At the ωB97X-D3(BJ) level, the transition state of the gas-phase protolysis Ru(CH3O)F4 + CH3OH → Ru(CH3O)2F3 + HF (doublet path) (remark: spin-contaminated) shows a length of the forming H–F bond of 1.08 Å and a MBO(H···F) for the bond being formed of 0.61.